formula  symmetry  system  method  remark  result
Tl2PdHgCl6  No. 12  +3% shear strain between [001] and [010]  DFT (r2SCAN)  -  strain energy Es 0.625 meV per atom; shear stress τ 0.230 GPa
L21 NbRu2Al  -  +1% biaxial strain in the (001) plane  PET-OMat-S (machine-learned potential)  -  strain energy Es 3.724 meV per atom; mean in-plane stress σ∥ (positive = tensile) 4.013 GPa
InGaSTe  No. 6  -1% biaxial strain in the (001) plane  DFT (LDA)  -  strain energy Es 0.837 meV per atom; mean in-plane stress σ∥ (positive = tensile) -0.536 GPa
CuInTe2  I-42d  -2% uniaxial strain along [100]  PET-OMAD-S (machine-learned potential)  -  strain energy Es 1.081 meV per atom; uniaxial stress (+ tensile, − compressive) -0.564 GPa
W3MoS3Se5  No. 156  -1% biaxial strain in the (0001) plane  GFN1-xTB (tight binding)  doubtful: it relaxed to a cell whose proportions differ from the given one's by over 8%  strain energy Es 2.325 meV per atom; mean in-plane stress σ∥ (positive = tensile) -2.095 GPa
Ag4TiTe4  No. 121  -4.5% biaxial strain in the (110) plane  DFT-PBEsol  -  strain energy Es 30.15 meV per atom; mean in-plane stress σ∥ (positive = tensile) -4.025 GPa
Al3P2As  No. 119  +1% biaxial strain in the (110) plane  DFT-PBEsol  -  strain energy Es 1.504 meV per atom; mean in-plane stress σ∥ (positive = tensile) 1.153 GPa
Ba2Te2SeS  P1  +1.2% biaxial strain in the (001) plane  DFT (r2SCAN)  -  strain energy Es 1.424 meV per atom; mean in-plane stress σ∥ (positive = tensile) 0.516 GPa
zirconium disulfide  No. 186  +1% uniaxial strain along [11-20]  rVV10  -  strain energy Es 0.865 meV per atom; uniaxial stress (+ tensile, − compressive) 1.177 GPa
RbMgBi  No. 129  -1.5% biaxial strain in the (110) plane  DFT (r2SCAN)  -  strain energy Es 2.415 meV per atom; mean in-plane stress σ∥ (positive = tensile) -0.745 GPa
bismuth sulfobromide  No. 11  -1.6% biaxial strain in the (100) plane  rVV10  -  strain energy Es 2.082 meV per atom; mean in-plane stress σ∥ (positive = tensile) -0.698 GPa
orthorhombic barium disilicide  -  +1.5% uniaxial strain along [001]  PET-OMat-S (machine-learned potential)  -  strain energy Es 0.857 meV per atom; uniaxial stress (+ tensile, − compressive) 0.611 GPa
ordered In0.25Ga0.75N  No. 160  +2.25% shear strain between [1-100] and [11-20]  DFT (r2SCAN)  -  strain energy Es 2.028 meV per atom; shear stress τ 2.332 GPa
lead(II) oxide  No. 62  -3% biaxial strain in the (100) plane  DFT (LDA)  doubtful  strain energy Es 17.60 meV per atom; mean in-plane stress σ∥ (positive = tensile) -5.553 GPa
SnSi5  No. 156  +3% biaxial strain in the (0001) plane  optB88-vdW  -  strain energy Es 20.45 meV per atom; mean in-plane stress σ∥ (positive = tensile) 4.570 GPa
Co2RuSi2  I4/mmm  +2% biaxial strain in the (001) plane, other dimensions held  PET-OMat-S (machine-learned potential)  -  strain energy Es 11.88 meV per atom; mean in-plane stress σ∥ (positive = tensile) 7.398 GPa